DFT results

Formula & Symmetry & Method & ΔH_f [eV per atom] \\
\hline
Li2EuGeS4 & I-42m & PBEsol & -1.27 \\